Computed values

TlHCl2 (P21/m, no. 11); DFT (PBEsol); harmonic mean of the directional hole effective masses: 0.951 m₀